First-principles data

An O atom (of a hydroxyl; neighbours Zn at 2.12 Å (which has 4 O), In at 2.29 Å (5 O), In at 2.60 Å (6 O); H at 0.986 Å; 0.99 Å from the defect) at interstitial H (charge +1; as a hydroxyl; nearest metals Zn at 2.6 Å, Zn at 2.6 Å, In at 2.8 Å, In at 2.9 Å and Ga at 3.2 Å) in InGaZnO4 (amorphous, low density, 5.24 g/cm³) (1 eV broadening, energy scale calibrated to ZnO's measured peak) was studied in r2SCAN with half a core hole (remark: not checked against measurements; a learned potential made the glass), where its oxygen K-edge photoabsorption cross section at peak 1 of 3 equals 0.76 Mb, its absolute height of the 2nd of 3 peaks in the oxygen K-edge absorption spectrum equals 0.90 Mb and its maximum cross-section of the 3rd of 3 peaks in the O K-edge absorption spectrum equals 1.45 Mb.